According to r2SCAN meta-GGA, a neutral As vacancy in Pa3As4 (I-43d) (28-atom cell) has an average nearest-neighbor outward relaxation at the defect site of 0.012 Å and a largest displacement magnitude among host-lattice atoms of 0.213 Å. According to r2SCAN meta-GGA, a neutral Al vacancy in In3AlP3As (Pmm2) (32-atom cell) has an average nearest-neighbor outward relaxation at the defect site of 0.018 Å and a largest displacement magnitude among host-lattice atoms of 0.080 Å. At the r²SCAN+D3(BJ) level, neutral Va_S (site 1 of 3) in TiPt2S3Se3 (Cm, monoclinic) (27-atom cell) shows an average nearest-neighbor outward relaxation at the defect site of 0.027 Å and a largest displacement magnitude among host-lattice atoms of 0.124 Å. At the r²SCAN+D3(BJ) level, neutral Te_Sb (site 3 of 3) in Sb3AsTe3 (C2/m, monoclinic) (42-atom cell) shows an average nearest-neighbor outward relaxation at the defect site of 0.049 Å and a largest displacement magnitude among host-lattice atoms of 0.121 Å. According to r2SCAN meta-GGA, neutral Co_Pt in Ir2CoPt (R3m, rhombohedral) (36-atom cell) has an average nearest-neighbor outward relaxation at the defect site of -0.045 Å and a largest displacement magnitude among host-lattice atoms of 0.080 Å. According to r2SCAN meta-GGA, a neutral Y vacancy in Y3ZnGa3Ge2 (P31m) (27-atom cell) has an average nearest-neighbor outward relaxation at the defect site of -0.060 Å and a largest displacement magnitude among host-lattice atoms of 0.636 Å. At the r2SCAN meta-GGA level, a neutral Ag vacancy (site 2 of 4) in Ag7Cu (P4/mmm) (32-atom cell) shows an average nearest-neighbor outward relaxation at the defect site of -0.032 Å and a largest displacement magnitude among host-lattice atoms of 0.053 Å. At the r2SCAN meta-GGA level, a neutral Co vacancy in ScCoP (P31m) (27-atom cell) shows an average nearest-neighbor outward relaxation at the defect site of 0.004 Å and a largest displacement magnitude among host-lattice atoms of 0.140 Å. At the r2SCAN meta-GGA level, neutral Mg_Cu in Mg4Au3Cu (R-3m, rhombohedral) (32-atom cell) shows an average nearest-neighbor outward relaxation at the defect site of 0.115 Å and a largest displacement magnitude among host-lattice atoms of 0.124 Å. At the r2SCAN meta-GGA level, neutral Ba_Ir in BaIr2Ga9 (P6/mmm, hexagonal) (24-atom cell) (remark: doubtful: the result may have an error that comes from the set-up or the analysis) shows an average nearest-neighbor outward relaxation at the defect site of 0.137 Å. According to r2SCAN meta-GGA, neutral B_Ni in Mg2Ni3B (R-3m, rhombohedral) (24-atom cell) has an average nearest-neighbor outward relaxation at the defect site of -0.026 Å and a largest displacement magnitude among host-lattice atoms of 0.242 Å. At the r2SCAN meta-GGA level, neutral Ru_Mg (site 2 of 3) in Mg3Ru (I4/mmm, tetragonal) (32-atom cell) shows an average nearest-neighbor outward relaxation at the defect site of -0.059 Å and a largest displacement magnitude among host-lattice atoms of 0.413 Å.